First-principles data

ZrTa<sub>2</sub> (I4/mmm, tetragonal) | r2SCAN | ρ<sub>calc</sub>: 12.69 g/cm³ | energy relative to competing phases: 71 meV/atom | cohesive energy E<sub>c</sub>: 7.14 eV/atom | total DOS at the Fermi energy: 1.31 per eV per atom